{"formula": "K2CuAs", "sg": "Cmcm", "case": "(100) surface plane", "xc": "DFT-r2SCAN", "valence band maximum below the vacuum level [eV]": 1.58}
{"formula": "chalcopyrite CdGeP2", "sg": "I-42d", "case": "(110) surface", "xc": "DFT-r2SCAN", "valence band maximum below the vacuum level [eV]": 5.59}
{"formula": "Tb2SnSe4", "sg": "P2/m", "case": "(001) surface plane", "xc": "DFT-r2SCAN", "remark": "4f levels left out", "valence band maximum below the vacuum level [eV]": 5.08}
{"formula": "CsTaB2O6", "sg": "Pmn21", "case": "(010) surface plane", "xc": "DFT-r2SCAN", "valence band maximum below the vacuum level [eV]": 6.09}
{"formula": "AgZnInTe3", "sg": "C222", "case": "(001) surface", "xc": "DFT-r2SCAN", "valence band maximum below the vacuum level [eV]": 5.28}
{"formula": "defect chalcopyrite CdGa2S4", "sg": "I-4", "case": "(110) surface", "xc": "DFT-r2SCAN", "valence band maximum below the vacuum level [eV]": 6.42}
{"formula": "BaAu2GeS4", "sg": "I222", "case": "(010) surface plane", "xc": "r2SCAN+rVV10", "valence band maximum below the vacuum level [eV]": 5.88}
{"formula": "NbAsO5 (niobyl arsenate)", "sg": "C2/c", "case": "(010) surface plane", "xc": "r2SCAN+rVV10", "valence band maximum below the vacuum level [eV]": 7.31}
{"formula": "MgZn4Se5", "sg": "P3m1", "case": "(11-20) surface plane", "xc": "r2SCAN+rVV10", "valence band maximum below the vacuum level [eV]": 6.04}
{"formula": "C5N4", "sg": "R3c", "case": "(11-20) surface plane", "xc": "DFT-r2SCAN", "valence band maximum below the vacuum level [eV]": 10.21}
{"formula": "SrMgNi(PO4)2", "sg": "P-1", "case": "(01-1) surface plane", "xc": "r2SCAN+U", "valence band maximum below the vacuum level [eV]": 6.92}
{"formula": "NaAuTe", "sg": "P63/mmc", "case": "(11-24) surface plane", "xc": "DFT-r2SCAN", "valence band maximum below the vacuum level [eV]": 4.76}
{"formula": "MgCr2Se4", "sg": "C2/m", "case": "(001) surface plane", "xc": "DFT-r2SCAN", "valence band maximum below the vacuum level [eV]": 5.53}
{"formula": "SrGa2B2O7", "sg": "Cmcm", "case": "(110) surface", "xc": "DFT-r2SCAN", "valence band maximum below the vacuum level [eV]": 6.58}
{"formula": "Mg4ZnS5", "sg": "R3m", "case": "(11-20) surface plane", "xc": "r2SCAN+rVV10", "valence band maximum below the vacuum level [eV]": 6.36}
{"formula": "Ca4Nb2O9", "sg": "P-3c1", "case": "(0001) surface", "xc": "DFT-r2SCAN", "valence band maximum below the vacuum level [eV]": 3.97}
{"formula": "Sr5Ag2O8", "sg": "Immm", "case": "(001) surface plane", "xc": "DFT-r2SCAN", "valence band maximum below the vacuum level [eV]": 3.24}
{"formula": "Mg2Al2TeSe4", "sg": "P-3m1", "case": "(0001) surface", "xc": "r2SCAN+rVV10", "valence band maximum below the vacuum level [eV]": 3.96}
{"formula": "Mg2HgTe3", "sg": "Cc", "case": "(010) surface plane", "xc": "DFT-r2SCAN", "valence band maximum below the vacuum level [eV]": 5.85}
{"formula": "GaSbTe", "sg": "Pnma", "case": "(001) surface plane", "xc": "r2SCAN+rVV10", "valence band maximum below the vacuum level [eV]": 5.42}
{"formula": "Sr3CdO4", "sg": "Cmmm", "case": "(201) surface plane", "xc": "DFT-r2SCAN", "valence band maximum below the vacuum level [eV]": 3.96}
{"formula": "Sr2GeS4", "sg": "Ama2", "case": "(110) surface plane", "xc": "DFT-r2SCAN", "valence band maximum below the vacuum level [eV]": 6.27}
{"formula": "SnS2 (stannic sulfide)", "sg": "R-3m", "case": "(0001) surface plane", "xc": "r2SCAN+rVV10", "valence band maximum below the vacuum level [eV]": 7.08, "experiment": "SnS2 (P-3m1): ionisation energy 6.44 eV (single crystal, 300 K, slight surface contamination, possible band bending, XPS)"}
{"formula": "layered lithium cobalt dioxide", "sg": "R-3m", "case": "(0001) surface plane, without spin polarization", "xc": "r2SCAN+U", "valence band maximum below the vacuum level [eV]": 3.17}
{"formula": "K3SbO4", "sg": "P2/c", "case": "(10-1) surface plane", "xc": "DFT-r2SCAN", "valence band maximum below the vacuum level [eV]": 4.11}
{"formula": "Ba2TiOF6", "sg": "C2/m", "case": "(001) surface plane", "xc": "r2SCAN+U+rVV10", "valence band maximum below the vacuum level [eV]": 8.24}
{"formula": "Al2Si2O7", "sg": "C2/c", "case": "(11-1) surface plane", "xc": "r2SCAN+rVV10", "valence band maximum below the vacuum level [eV]": 8.35}
{"formula": "monoclinic bismuth sesquioxide", "case": "(010) surface plane", "xc": "DFT-r2SCAN", "valence band maximum below the vacuum level [eV]": 5.25}
{"formula": "Na3VO4 (trisodium orthovanadate)", "sg": "Pmn21", "case": "(110) surface plane", "xc": "DFT-r2SCAN", "valence band maximum below the vacuum level [eV]": 5.13}
{"formula": "NaYSiO4 (sodium yttrium orthosilicate)", "sg": "Pnma", "case": "(010) surface plane", "xc": "DFT-r2SCAN", "valence band maximum below the vacuum level [eV]": 5.73}
{"formula": "Ca3Se2S", "sg": "Cc", "case": "(010) surface plane", "xc": "r2SCAN+rVV10", "valence band maximum below the vacuum level [eV]": 5.23}
{"formula": "CuPdSbS3", "sg": "P212121", "case": "(001) surface plane", "xc": "DFT-r2SCAN", "valence band maximum below the vacuum level [eV]": 5.33}